When RhPBr2 [P3m1] is calculated with Boltzmann equation in r²SCAN+rVV10, the proportion of κL due to wave-like phonon tunnelling at 300 K (Boltzmann equation, r2SCAN) is 0.00 %, the κL anisotropy (max/min) at 300 K from the r²SCAN phonon BTE is 10.29, the κ_lat along the lowest-conductivity axis (T = 300 K, r2SCAN+rVV10) is 1.64 W m-1 K-1, the r2SCAN+vdW average phonon linewidth-to-frequency ratio at 300 K is 0.6 % and the directionally averaged lattice thermal conductivity κL at 300 K from the r2SCAN phonon BTE is 11.77 W m-1 K-1.